Computed values

When ordered AgBr0.2I0.8 (I4/mmm, #139) (under biaxial strain of +2% in the (110) plane, other dimensions fixed) is calculated with HSE06 hybrid DFT, the calculated band gap is 1.90 eV.

When Al3Ir2Y (P6/mmm, #191) is calculated with HSE06 hybrid DFT (remark: doubtful: it includes the strain energy of another functional's geometry), the formation energy is -0.97 eV/atom.

We ran HSE06+D3(BJ) on ordered In0.5Ga0.5Se0.5S0.25Te0.25 (Cm, #8) and found that its calculated band gap is 1.26 eV.

When Al2SiZr (I4/mmm, #139) is calculated with HSE06 hybrid DFT, the elastic Debye temperature is 568.6 K.